{"compound": "Fe5Ni2", "space_group": "C2/m", "method": "r2SCAN meta-GGA", "density [g/cm³]": 8.12, "energy above competing phases [meV/atom]": 34, "cohesive energy [eV/atom]": 4.70, "states at Fermi level [per eV per atom]": 0.73}
{"compound": "Hf2InN", "space_group": "P6_3/mmc", "system": "oxygen in an interstitial position (O_i)", "method": "r2SCAN meta-GGA", "binding energy of one added O atom [eV]": 3.19, "volume that one added O atom takes up [Å³]": 10.4, "change of the cell's net moment with one O atom added [μB]": 0.00}
{"compound": "Ca3EuO4", "space_group": "R-3m", "method": "r2SCAN+rVV10", "remark": "the magnetic order is undecided", "net magnetic moment [μB/atom]": 0.9}
{"compound": "Ba4SnS5", "space_group": "R-3m", "method": "r2SCAN+rVV10", "bulk modulus [GPa]": 49}
{"compound": "ZrSe2S", "space_group": "P2_1/m", "method": "G₀W₀@r2SCAN (with r2SCAN's spin-orbit coupling added)", "calculated least direct gap by G0W0 with spin-orbit coupling [eV]": 1.60, "calculated excess of the least direct gap over the band gap by G0W0 with spin-orbit coupling [eV]": 0.11}
{"compound": "CoSi31B16P16", "space_group": "C2", "method": "r2SCANh", "density [g/cm³]": 2.74, "energy above competing phases [meV/atom]": 87}
{"compound": "AlHf4N3", "space_group": "P6_3/mmc", "system": "isolated Ta solute atom", "method": "r2SCAN meta-GGA", "heat of solution of Ta [eV]": 0.60, "heat of solution of Ta at saturation [eV]": 0.78, "change of volume by one atom of Ta [Å³]": -3.1}
{"compound": "Ba3Sr4O7", "space_group": "Immm", "method": "r2SCAN+rVV10", "volume [Å³/atom]": 19}
{"compound": "orthorhombic lanthanum yttrium oxide", "method": "r2SCAN meta-GGA", "density [g/cm³]": 6.00, "energy above competing phases [meV/atom]": 16, "cohesive energy [eV/atom]": 7.07}
{"compound": "CoRh4", "space_group": "R-3m", "method": "r2SCAN meta-GGA", "formation energy [eV/atom]": 0.0}
{"compound": "CdZn2Te3", "space_group": "Cc", "system": "(0 1 0) surface", "method": "HSE06, as a correction to r2SCAN+rVV10", "ionisation energy by HSE06 [eV]": 5.61, "electron affinity by HSE06 at the most stable face [eV]": 3.47}
{"compound": "V3C", "space_group": "C222_1", "method": "r2SCAN meta-GGA", "shear modulus [GPa]": 99, "Young's modulus [GPa]": 259}
{"compound": "CaLa2WO7", "space_group": "P2_1/c", "method": "HSE06 hybrid DFT", "calculated band gap [eV]": 4.5}
{"compound": "CIF3 (trifluoroiodomethane)", "space_group": "Cmce", "method": "DD-RSH-CAM with spin-orbit coupling", "calculated band gap [eV]": 6.6}
{"compound": "Fe3CoGa", "space_group": "R-3m", "system": "(10-17) surface", "method": "r2SCAN meta-GGA", "surface energy [J/m2]": 2.2}
{"compound": "Sc3HgO", "space_group": "Pm-3m", "method": "r2SCAN+rVV10", "volume [Å³/atom]": 17}